KICl2 [C2/c], (001) surface, 4.3 Å film
functional: DFT-LDA
ionization potential: 6.34 eV